First-principles data

| crystal | case | theory | remark | result |
|---|---|---|---|---|
| aqueous oxidation of the Si-Si bond of SiF-Si at a corner of a ten-atom cage cut from silicon and capped with H, as on a (111) face (a cluster model of silicon) by HO2⁻ | 3 further explicit waters, etchant at 1 mol/L, multistep oxidation | ωB97M-V/SMD//B3LYP-D4 | this method missed its lab check | electronic energy of the entrance-channel complex relative to the separated-reactant asymptote -26.6 kJ/mol; electronic energy change from the isolated reactants to the first TS (silicon–oxygen bond formation and hydrogen transfer) -10.7 kJ/mol; electronic energy ΔE of the first intermediate (an adduct) with the separated reactants as zero -79.3 kJ/mol; E_elec rel. to isolated reactants (2nd intermediate, bond broken, new group on centre) -57.9 kJ/mol; electronic energy of the third transition state relative to the separated reactants (Si-O forms, O-O breaks and H transfer) 1.9 kJ/mol; electronic energy of the product complex relative to the isolated reactants -569.3 kJ/mol |
| the aqueous cleavage of the Si-Sn bond of Si(OH)3-SnH3 (a cluster model of SiGeSn) by OH⁻ | 3 further explicit waters, etchant at 1 mol/L, associative path | ωB97M-V/SMD//B3LYP-D4 | this method missed its lab check | electronic energy of the entrance-channel complex relative to the separated-reactant asymptote -96.2 kJ/mol; electronic energy change from the isolated reactants to the first TS (silicon–oxygen bond formation and hydrogen transfer) -44.6 kJ/mol; electronic energy ΔE of the first intermediate (an adduct) with the separated reactants as zero -75.8 kJ/mol; relative electronic energy of TS2 (Si-Sn scission, separated reactants as zero) -56.3 kJ/mol; E_elec rel. to isolated reactants (2nd intermediate, bond broken, new group on centre) -155.4 kJ/mol; electronic energy of TS3 (H transfer) relative to the separated reactants -101.5 kJ/mol |
| hydrolytic cleavage of the Ge-Ge bond of Ge(GeH3)(OH)2-GeH3 in liquid water (cluster model for Ge) | 3 further explicit waters, in pure water, associative path | ωB97M-V/SMD//B3LYP-D4 | this method missed its lab check | electronic energy of the entrance-channel complex relative to the separated-reactant asymptote -41.5 kJ/mol; electronic energy change from the isolated reactants to the first TS (germanium–oxygen bond formation and hydrogen transfer) 47.8 kJ/mol; electronic energy ΔE of the first intermediate (an adduct) with the separated reactants as zero 46.4 kJ/mol; electronic energy of transition state 2, where the germanium–germanium bond breaks, relative to infinitely separated reactants 85.1 kJ/mol; E_elec rel. to isolated reactants (2nd intermediate, bond broken, new group on centre) 82.8 kJ/mol; ΔE‡ of TS3 for 2 H transfers, measured from the separated reactants 95.6 kJ/mol |
| the aqueous cleavage of the Si-O bond of Si(OH)2-O in the ring Si(OH)2O(SiH2O)4 (a cluster model of SiO2) by water | 3 further explicit waters, in pure water, associative path | ωB97M-V/SMD//B3LYP-D4 | this method missed its lab check | electronic energy of the entrance-channel complex relative to the separated-reactant asymptote -49.1 kJ/mol; Eel(TS1, Si-O formation) − Eel(separated reactants) -6.9 kJ/mol; electronic energy ΔE of the first intermediate (an adduct) with the separated reactants as zero -13.1 kJ/mol; TS2 electronic energy (2 × H transfer, vs. free reactants) 18.3 kJ/mol; Eel(INT2, adduct) − Eel(separated reactants) 12.1 kJ/mol; electronic energy of TS3 (H transfer) relative to the separated reactants 15.5 kJ/mol |
| Si-H bond cleavage in Si(GeH3)2(SiH3)-H (SiGe cluster model) by aqueous HF | 3 further explicit waters, etchant at 1 mol/L, associative path | ωB97M-V/SMD//B3LYP-D4 | this method missed its lab check | electronic energy of the entrance-channel complex relative to the separated-reactant asymptote -24.2 kJ/mol; electronic energy ΔE of transition state 1 (2 hydrogen transfers and Si–F bond formation) referenced to the free reactants 31.1 kJ/mol; adduct-intermediate electronic energy measured from the reactants at infinite separation 29.2 kJ/mol; ΔEel(TS2, Si–H cleavage + H transfer) vs. separated reactants 49.9 kJ/mol; electronic energy of the product complex relative to the isolated reactants -53.7 kJ/mol |
| hydrolytic cleavage of the silicon–oxygen bond of the SiO2 model compound SiF3-OSi(OH)F2 by H2O in an aqueous medium | 3 further explicit waters, in pure water, associative path | ωB97M-V/SMD//B3LYP-D4 | this method missed its lab check | electronic energy of the entrance-channel complex relative to the separated-reactant asymptote -39.2 kJ/mol; electronic energy ΔE of the first intermediate (an adduct) with the separated reactants as zero -66.0 kJ/mol; relative electronic energy of TS2 (H transfer, separated reactants as zero) -59.0 kJ/mol; Eel(INT2, adduct) − Eel(separated reactants) -73.7 kJ/mol; ΔEel(TS3, Si–O cleavage + H transfer) vs. separated reactants -38.2 kJ/mol; electronic energy of the product complex relative to the isolated reactants -53.7 kJ/mol |
| Ge-Ge cleavage by OH⁻(aq) in SiGe modeled as the GeH(SiH3)2-GeH3 cluster | 3 further explicit waters, etchant at 1 mol/L, direct path with no adduct | ωB97M-V/SMD//B3LYP-D4 | this method missed its lab check | electronic energy of the entrance-channel complex relative to the separated-reactant asymptote -24.0 kJ/mol; electronic energy of the first transition state relative to the separated reactants (Ge-O forms, Ge-Ge breaks and H transfer) 28.2 kJ/mol; ΔE_elec of the intermediate (bond ruptured, new substituent on the central atom) relative to infinitely separated reactants 22.8 kJ/mol; relative electronic energy of TS2 (H transfer, separated reactants as zero) 72.3 kJ/mol; electronic energy of the product complex relative to the isolated reactants 1.0 kJ/mol |
| splitting of the silicon–hydrogen bond of Si(GeH3)(OH)2–H (a cluster mimicking SiGe) by the OH⁻ anion in water | 3 further explicit waters, etchant at 1 mol/L, associative path | ωB97M-V/SMD//B3LYP-D4 | this method missed its lab check | electronic energy of the entrance-channel complex relative to the separated-reactant asymptote -87.1 kJ/mol; Eel(TS1, Si-O formation) − Eel(separated reactants) -38.0 kJ/mol; adduct-intermediate electronic energy measured from the reactants at infinite separation -74.8 kJ/mol; ΔEel(TS2, Si–H cleavage + H transfer) vs. separated reactants -30.7 kJ/mol; electronic energy of the product complex relative to the isolated reactants -144.0 kJ/mol |